| Crystal | Case | Functional | Remark | EA_ad [eV] | Negative-ion vertical detachment energy [eV] |
|---|---|---|---|---|---|
| gaseous ZrCp(NMe2)2 | name: (cyclopentadienyl)bis(dimethylamido)zirconium | PBE0-D3(BJ)//ωB97X-D3(BJ) | not checked against measurements; a ground state's spin is unsure; more diffuse functions might bind the anion more; the ion is at best metastable | 0.00 | 0.05 |